Calculated properties

Compound & Space group & System & Theory & Remark & Result \\
\hline
Pb2HfTiO6 & I4mm & In substituting for Pb, 1 in 8 & GGA-PBE & - & net spin magnetisation per cell 1 μ_B; largest atomic spin magnetic moment 0.179 μ_B \\
hafnium oxide & P4_2/nmc & neutral Hf vacancy, 24-atom cell & AM05 & - & net spin magnetisation per cell 4 μ_B; largest atomic spin magnetic moment 0.664 μ_B \\
perovskite KMgF3 & Pm-3m & neutral K vacancy, 40-atom cell & GGA-PBEsol & doubtful & net spin magnetisation per cell 0.190 μ_B; largest atomic spin magnetic moment 0.007 μ_B \\
KBBF (KBe2BO3F2) & R32 & Si substituting for B, 1 in 4 & GGA-PBEsol & - & net spin magnetisation per cell 1 μ_B; largest atomic spin magnetic moment 0.090 μ_B \\
ordered Na0.5Li0.5C & C2 & Ba-on-Na substitution (14-fold site), 1 in 6 & LDA & doubtful: a missing or small moment may come from starting with too little spin, or none & net spin magnetisation per cell 0.000 μ_B; largest atomic spin magnetic moment 0.000 μ_B \\
wurtzite AlN & P63mc & neutral Al vacancy, 36-atom cell & GGA-PBE & - & net spin magnetisation per cell 3 μ_B; largest atomic spin magnetic moment 0.664 μ_B \\
NaCu7O4 & C2/m & F substituting for O (4-fold site), 1 in 8 & LDA & doubtful & net spin magnetisation per cell 0.000 μ_B; largest atomic spin magnetic moment 0.000 μ_B \\
ordered In0.25Ga0.75S & P3m1 & Cl-on-S substitution (site 1 of 4), 1 in 16 & LDA & doubtful: the moment doesn't fit the electron count, so bands are partly filled on this k-mesh & net spin magnetisation per cell 0.555 μ_B; largest atomic spin magnetic moment 0.048 μ_B \\
ScAl5N6 & R32 & C substituting for N (site 2 of 3), 8.33% C & LDA & doubtful: the moment doesn't fit the electron count, so bands are partly filled on this k-mesh & net spin magnetisation per cell 0.634 μ_B; largest atomic spin magnetic moment 0.286 μ_B \\
ordered Mg0.5Zn0.5O & P3m1 & neutral Zn vacancy (site 3 of 3), 48-atom cell & r²SCAN & - & net spin magnetisation per cell 2 μ_B; largest atomic spin magnetic moment 0.276 μ_B \\
titanium tribromide & - & Pb-on-Ti substitution in a sheet, 1 in 8 & GGA-PBEsol & doubtful & net spin magnetisation per cell 6 μ_B \\
InAlZnSe4 & I-4 & neutral Al vacancy, 35-atom cell & GGA-PBE & doubtful: the moment doesn't fit the electron count, so bands are partly filled on this k-mesh & net spin magnetisation per cell 1.252 μ_B; largest atomic spin magnetic moment 0.145 μ_B \\
Sc2Ge2Te5 & P-3m1 & Sb-on-Te substitution (next to 3 Sc), 1 in 20 & HSE & doubtful & net spin magnetisation per cell 0.500 μ_B; largest atomic spin magnetic moment 0.123 μ_B \\
ordered Al0.75Ga0.25N & Pm-3m & neutral N self-interstitial, 32-atom cell & r²SCAN & - & net spin magnetisation per cell 1 μ_B; largest atomic spin magnetic moment 0.130 μ_B \\
Al3Ga2InN6 & Cm & C-on-N substitution (next to 1 Al, 1 Ga and 2 In), 1 in 18 & r²SCAN & doubtful: two programs disagree under PBEsol & net spin magnetisation per cell 0.998 μ_B \\
PbSiCTe & - & neutral Pb vacancy in a sheet, 36-atom cell & HSE & doubtful: the k-mesh, or the interpolation on it, may be too coarse & net spin magnetisation per cell 2 μ_B; largest atomic spin magnetic moment 0.297 μ_B \\
wurtzite cadmium selenide & - & As-on-Se substitution, 1 in 18 & HSE & doubtful & net spin magnetisation per cell 1 μ_B \\
ordered W0.75Mo0.25Se2 & P-6m2 & Fe-on-W substitution (site 2 of 2), 1 in 9 & GGA-PBE & doubtful & net spin magnetisation per cell 0.315 μ_B; largest atomic spin magnetic moment 0.227 μ_B \\
titanium orthosilicate & Cmmm & neutral Si vacancy, 24-atom cell & GGA-PBE & - & net spin magnetisation per cell 3.936 μ_B; largest atomic spin magnetic moment 0.995 μ_B \\
ZrHfN2Cl2 & - & neutral Hf vacancy in a sheet, 24-atom cell & LDA & - & net spin magnetisation per cell 1.996 μ_B; largest atomic spin magnetic moment 0.282 μ_B \\
ordered Mg0.5Zn0.5Cl2 & C2/m & Ga-on-Zn substitution, 25% Ga & PBE+D3 & - & net spin magnetisation per cell 1 μ_B; largest atomic spin magnetic moment 0.339 μ_B \\
NbV3O8 & Cmmm & neutral O vacancy (site 2 of 3), 24-atom cell & HSEsol & - & net spin magnetisation per cell 10 μ_B; largest atomic spin magnetic moment 1.423 μ_B \\
calcite (calcium carbonate) & - & F-on-O substitution, 1 in 24 & AM05 & - & net spin magnetisation per cell 1 μ_B; largest atomic spin magnetic moment 0.555 μ_B \\
bismuth pentafluoride & I4/m & neutral F vacancy (1-fold site), 24-atom cell & PBE+D3(BJ) & - & net spin magnetisation per cell 1 μ_B; largest atomic spin magnetic moment 0.258 μ_B \\
SrAu2O4 & I41/a & neutral Au interstitial, 28-atom cell & rSCAN & - & net spin magnetisation per cell 1 μ_B; largest atomic spin magnetic moment 0.163 μ_B \\
MgH4As2O8 & P-1 & Si substituting for As (site 1 of 2), 1 in 4 & GGA-PBE & - & net spin magnetisation per cell 1 μ_B; largest atomic spin magnetic moment 0.262 μ_B \\
TiNaKO3 & C2/c & neutral Na vacancy, 36-atom cell & LDA & - & net spin magnetisation per cell 1 μ_B; largest atomic spin magnetic moment 0.151 μ_B \\
Mg2SnGeO6 & R3 & neutral Sn vacancy, 40-atom cell & vdW-DF-cx & - & net spin magnetisation per cell 4 μ_B; largest atomic spin magnetic moment 0.574 μ_B \\
BiScO3 & R3c & Ti-on-Sc substitution, 1 in 6 & LDA+U & - & net spin magnetisation per cell 1 μ_B; largest atomic spin magnetic moment 0.779 μ_B \\
ordered Ge0.25Si0.75 & P-4m2 & Co-on-Si substitution (next to 4 Si), 1 in 24 & LDA & doubtful & net spin magnetisation per cell 0.340 μ_B; largest atomic spin magnetic moment 0.136 μ_B \\
BaZrP2O8 & P-3m1 & Si substituting for P, 1 in 6 & GGA-PBE & - & net spin magnetisation per cell 0.998 μ_B; largest atomic spin magnetic moment 0.398 μ_B \\
NaLiTa2O6 & R3 & Mg substituting for Li, 1 in 4 & GGA-PBEsol & doubtful & net spin magnetisation per cell 0.248 μ_B; largest atomic spin magnetic moment 0.054 μ_B \\